## BSe₃Tl₃ (#11), Se_B center, at the defect's most favorable μ limit
r²SCAN+rVV10 with HSE06 band edges results
formation energy with Fermi level in mid gap: 0.91 eV